HSE06+D3 gives monoclinic Ge₃Se₅F₂ (P2₁, monoclinic) a net magnetic moment of 0.0 μB/atom.

r²SCAN+rVV10 gives tetragonal ordered GaSb₀.₅P₀.₅ (I-42d, tetragonal) a net magnetic moment of 0.0 μB/atom.

r²SCAN gives RbNaCu2O4 (Pnma) a net magnetic moment of 0.0 μB/atom.

r²SCAN predicts that NiCu4Zn (P-6) has a net magnetic moment of 0.0 μB/atom.

r²SCAN gives monoclinic YMgAlGeO₆ (P2₁/c, monoclinic) a net magnetic moment of 0.0 μB/atom.

r²SCAN gives tetragonal LaPdGeO (P4/nmm, tetragonal) a net magnetic moment of 0.0 μB/atom.

r²SCAN gives trigonal Li₂Co₁₂Ni₇ (P3m1, trigonal) (remark: the magnetic order is undecided) a net magnetic moment of 1.3 μB/atom.

r²SCAN predicts that Zr (C2221) has a net magnetic moment of 0.0 μB/atom.

r²SCAN+rVV10 gives tetragonal Ti₃Ag₂ZnGa₆ (P4/mmm, tetragonal) a net magnetic moment of 0.0 μB/atom.

r²SCAN gives ThCr2Si2-type LaNi₂As₂ a net magnetic moment of 0.0 μB/atom.

r²SCAN predicts that tetragonal LiCdAlP₂ (P-4m2, tetragonal) has a net magnetic moment of 0.0 μB/atom.

r²SCAN gives rhombohedral Zr₅Pb₂B₈ (R-3m, rhombohedral) a net magnetic moment of 0.0 μB/atom.

r²SCAN gives monoclinic Mg₂FeMoN₄ (Pc, monoclinic) a net magnetic moment of 0.0 μB/atom.

r²SCAN predicts that tetragonal LaRuIrSi₂ (P4/nmm, tetragonal) has a net magnetic moment of 0.0 μB/atom.

r²SCAN gives monoclinic LiMgFeCr₂NbO₈ (C2/m, monoclinic) (remark: the magnetic order is undecided) a net magnetic moment of 0.0 μB/atom.

r²SCAN+rVV10 gives CsHf4N5 (R-3m) a net magnetic moment of 0.0 μB/atom.

HSEsol predicts that SrLaZnTaO6 (P21) has a net magnetic moment of 0.0 μB/atom.

r²SCAN+rVV10 predicts that monoclinic LiLa₃SnTe₃ (P2₁/m, monoclinic) has a net magnetic moment of 0.0 μB/atom.

r²SCAN gives monoclinic Sr₁₂Ti₁₀GeSiO₃₆ (P2/m, monoclinic) a net magnetic moment of 0.0 μB/atom.

HSE gives orthorhombic Zn₂(NH₂)F₃ (Cmcm, orthorhombic) a net magnetic moment of 0.0 μB/atom.

r²SCAN+rVV10 predicts that tetragonal BaLaHOF₂ (P4/nmm, tetragonal) has a net magnetic moment of 0.0 μB/atom.

r²SCAN gives tetragonal TmAgSe₂ (P-42₁m, tetragonal) (remark: 4f moments left out) a net magnetic moment of 0.0 μB/atom.

r²SCAN gives hexagonal Re₃Ir₄ (P6₃/m, hexagonal) a net magnetic moment of 0.0 μB/atom.

r²SCAN gives hexagonal Sm₂₃Mg₄Pt₇ (P6₃mc, hexagonal) (remark: 4f moments left out) a net magnetic moment of 0.0 μB/atom.

r²SCAN+rVV10 gives Cs5Ga2Al3Te10 (I4/mcm) a net magnetic moment of 0.0 μB/atom.

r²SCAN+rVV10 predicts that triclinic K₃NbTeS₃ (P1, triclinic) has a net magnetic moment of 0.0 μB/atom.

r²SCAN gives monoclinic NaCaNd₃GeS₄ (Cm, monoclinic) (remark: 4f moments left out) a net magnetic moment of 0.0 μB/atom.

r²SCAN gives löllingite (FeAs₂) a net magnetic moment of 0.0 μB/atom.

r²SCAN+rVV10 gives ScTiSb (P63/mmc) a net magnetic moment of 0.0 μB/atom.

r²SCAN+D4 predicts that monoclinic BiICl₄ (C2/c, monoclinic) has a net magnetic moment of 0.0 μB/atom.

r²SCAN predicts that IrCu3 (Pnma) has a net magnetic moment of 0.0 μB/atom.

r²SCAN gives monoclinic Ni₃Pt (P2/m, monoclinic) a net magnetic moment of 0.7 μB/atom. Experimentally, Ni0.75Pt0.25 (alloy) has a saturation moment per atom of 0.44 μB.